Formula	Symmetry	Functional	Remark	Result	experiment
calcite-type iron(III) borate	-	PBEsol, harmonic, on the crystal relaxed again in that	-	highest Γ phonon frequency (with NAC) 1258 cm-1	-
zinc-blende BP	F-43m	r²SCAN, harmonic	-	highest Γ phonon frequency (with NAC) 822 cm-1; TO phonon frequency at Γ 818 cm-1	zone-centre LO phonon = 103.4 meV (zincblende, 300 K, Raman), zone-centre TO phonon = 24.6 THz, or 821 cm⁻¹
InP (indium monophosphide)	-	revPBE	-	highest Γ phonon frequency (with NAC) 315 cm-1; Γ-point LO phonon wavenumber 315 cm-1	zone-centre LO phonon = 10.35 THz
tetragonal ZrSiS (zirconium silicon sulfide)	P4/nmm, #129	PBE0	the same as without the splitting, since it is a metal in PBE0	highest Γ phonon frequency (with NAC) 348 cm-1	-
rock-salt lanthanum monosulphide	Fm3̄m, #225	r²SCAN+D4	the same as without the splitting, since it is a metal in r²SCAN+D4	highest Γ phonon frequency (with NAC) 262 cm-1	-
cubic double perovskite barium magnesium tungstate	-	r²SCANh	-	highest Γ phonon frequency (with NAC) 827 cm-1	-
rutile manganous fluoride	-	PBE	-	highest Γ phonon frequency (with NAC) 450 cm-1	-
huanzalaite (magnesium wolframate)	-	revPBE+D3	-	highest Γ phonon frequency (with NAC) 900 cm-1	-
brucite (MDH)	-	PBEsol, harmonic, on the crystal relaxed again in that	-	highest Γ phonon frequency (with NAC) 3701 cm-1	-
orthorhombic ZrSnS₃	Pnma, #62	PBE	-	highest Γ phonon frequency (with NAC) 321 cm-1	-
titanium aluminium carbide 312 MAX phase	-	B3LYP	the same as without the splitting, since it is a metal in B3LYP	highest Γ phonon frequency (with NAC) 667 cm-1	-
rock-salt sodium bromide	-	r²SCAN0	-	highest Γ phonon frequency (with NAC) 209 cm-1; Γ-point LO phonon wavenumber 209 cm-1	zone-centre LO phonon = 209 cm⁻¹ (infrared reflectivity oscillator fit)
ilmenite-type magnesium titanium trioxide	-	PBEsol	-	highest Γ phonon frequency (with NAC) 794 cm-1	-
rock-salt europium sulphide	-	r²SCAN+rVV10	the same as without the splitting, since it is a metal in r²SCAN+rVV10	highest Γ phonon frequency (with NAC) 206 cm-1	zone-centre LO phonon = 33 meV (approximate value)
tetragonal calcium wolframate	-	PBE+D3	-	highest Γ phonon frequency (with NAC) 899 cm-1	-
bismuthinite (bismuth sulphide)	Pnma, #62	HSE06	-	highest Γ phonon frequency (with NAC) 315 cm-1	-
NaCl-type rubidium bromide	-	PBE0	-	highest Γ phonon frequency (with NAC) 120 cm-1; Γ-point LO phonon wavenumber 120 cm-1	zone-centre LO phonon = 127 cm⁻¹ (infrared reflectivity oscillator fit)
orthorhombic Ta₃N₅ (tritantalum pentanitride)	Cmcm, #63	HSEsol	-	highest Γ phonon frequency (with NAC) 990 cm-1	-
chalcopyrite-type zinc germanium diphosphide	-	r²SCAN+D3	-	highest Γ phonon frequency (with NAC) 409 cm-1	-
rock-salt sodium fluoride	Fm3̄m, #225	revPBE+D3	-	highest Γ phonon frequency (with NAC) 407 cm-1; Γ-point LO phonon wavenumber 407 cm-1	zone-centre LO phonon = 427 cm⁻¹ (rock-salt, far-IR reflectance)
1T-PtS2	P-3m1	LDA	the same as without the splitting, since it is a metal in LDA	highest Γ phonon frequency (with NAC) 336 cm-1	-
KCl (muriate of potash)	-	revPBE	-	highest Γ phonon frequency (with NAC) 184 cm-1; Γ-point LO phonon wavenumber 184 cm-1	zone-centre LO phonon = 214 cm⁻¹ (infrared reflectivity oscillator fit)
ZnO (zinc monoxide)	-	r²SCAN0	-	highest Γ phonon frequency (with NAC) 611 cm-1	zone-centre LO phonon = 72 meV (hexagonal, 300 K)
rock-salt YbS	Fm-3m	r²SCAN+D4	the same as without the splitting, since it is a metal in r²SCAN+D4	highest Γ phonon frequency (with NAC) 232 cm-1	zone-centre LO phonon = 272 cm⁻¹ (300 K)